Simulation summary

Formula & Space group & Method & Bulk modulus B_0 [GPa] \\
\hline
ordered InSe₀.₅S₀.₅ & #160 & PET-MAD-S 1.6+D3(BJ) (machine-learned potential) & 31 \\
W₃Ta₄ & #191 & GGA-PBEsol & 244 \\
Al₅PtWTi & #25 & GGA-PBEsol & 150 \\
In5AlP6 & P3m1 & GGA-PBEsol & 70 \\